Computed values

1. NbRhGe (space group F-43m), B on Ge's site, in the growth that favours it most: r²SCAN with HSE06 band edges (remark: further charges may be stable) formation energy with Fermi level in mid gap 3.00 eV
2. monoclinic AgCdInS3 (space group Cm), fluorine substitutional on sulfur, 2a site (0.5, 0, 0.25), most favorable growth conditions for the defect: r²SCAN+rVV10 with HSE06 band edges formation energy with Fermi level in mid gap 0.97 eV
3. orthorhombic Be2PN3 (space group Cmc2_1), copper substitutional on beryllium, in the growth environment that most promotes this defect: r²SCAN with HSE06 band edges formation energy with Fermi level in mid gap 2.77 eV
4. orthorhombic Ba4AgAuO6 (space group Cmcm), gold on the barium site, 8g position, fractional coordinates 0.15, 0.93, 0.25, growth environment where the defect forms most readily: r²SCAN with HSE06 band edges (remark: further charges may be stable) formation energy with Fermi level in mid gap 1.93 eV
5. rhombohedral SbAsTeSe2 (space group R3m), selenium on the tellurium site, in the growth environment that most promotes this defect: r²SCAN+rVV10 with HSE06 band edges formation energy with Fermi level in mid gap 0.24 eV
6. Cu2MgSiSeS3 (space group Cm), Se vacancy, in the growth that favours it most: r²SCAN with HSE06 band edges formation energy with Fermi level in mid gap 2.50 eV
7. LaOS (space group Cmce), O vacancy, in the growth that favours it most: r²SCAN with HSE06 band edges formation energy with Fermi level in mid gap 2.17 eV
8. cubic Mg6ZrO8 (space group Fm-3m), aluminum substitutional on zirconium, in the growth environment that most promotes this defect: r²SCAN with HSE06 band edges (remark: further charges may be stable; The perfect crystal gains by a distortion that a defect or a carrier set off in another calculation, so it is probably unstable at 0 K, and these numbers are for the undistorted form; Its formation energy is below zero at every Fermi level, so either the crystal takes up this defect in bulk, or a competing phase that would limit it isn't listed) formation energy with Fermi level in mid gap -1.98 eV
9. CuAlTeS (space group Cc), Te vacancy, in the growth that favours it most: r²SCAN with HSE06 band edges formation energy with Fermi level in mid gap 2.51 eV
10. cubic perovskite cesium calcium fluoride, calcium on the cesium site, in the growth environment that most promotes this defect: r²SCAN with HSE06 band edges formation energy with Fermi level in mid gap -0.92 eV
11. HfSe3 (space group P21/m), P on Se's site, site 2e at 0.61 0.25 0.83, in the growth that favours it most: r²SCAN+rVV10 with HSE06 band edges formation energy with Fermi level in mid gap 1.56 eV
12. monoclinic ZnBe2Se3 (space group Cc), hydrogen interstitial, in the growth environment that most promotes this defect: r²SCAN with HSE06 band edges formation energy with Fermi level in mid gap 2.36 eV
13. monoclinic CA2 (space group C2/c), chlorine substitutional on oxygen, 8f (0.12, 0.25, 0.65), growth conditions giving the lowest defect formation energy: r²SCAN with HSE06 band edges formation energy with Fermi level in mid gap 1.69 eV
14. trigonal barium cadmium tantalate (space group P-3m1), barium vacancy defect, 2d (1/3, 2/3, z) with z = 0.34, growth limit where the defect's ΔH_f is lowest: r²SCAN with HSE06 band edges (remark: further charges may be stable) formation energy with Fermi level in mid gap 0.08 eV
15. tetragonal tribarium silicate (space group I4/mcm), oxygen vacancy defect, growth environment most conducive to this defect, lattice site 4c (0, 0, 0): r²SCAN with HSE06 band edges (remark: further charges may be stable) formation energy with Fermi level in mid gap -0.27 eV
16. rock-salt magnesia, cobalt substitutional on magnesium, in the growth environment that most promotes this defect: r²SCAN with HSE06 band edges formation energy with Fermi level in mid gap 0.28 eV